Simulation summary

Calculations on V_O + N near the interface of a-SiO2 on a-InGaZnO4 (model 2) (3.2 Å into the a-InGaZnO4 from interface 1) with HISS (remark: one site in one model; the same calculation in HSE06 missed its lab check) yield a thermodynamic charge-state transition energy (+1/-1) measured from the valence band top of amorphous InGaZnO4 of 1.68 eV.

With r2SCAN on r2SCAN+rVV10 geometries, we obtain for the reaction Si-O + H2O → Si-OH + H-O of one molecule with one Si-O bond in organosilicate glass (SiCOH) with CH2 as a quarter of its bridges (modelled as Si32C16O48H32) (at one 1.63 Å bond picked for a low transition state, with the attacked Si bonded to 4 O, and the leaving O to 2 Si at an angle of 134° to the bond) (remark: barely checked against measurements; the glass is a bond-switching model; probably about 0.2 eV too low, to judge by coupled cluster on molecules) a barrier height ΔE‡ relative to the infinitely separated molecule and glass of 1.02 eV and a ΔE‡ relative to the molecule's lowest minimum beside the bond of 1.39 eV.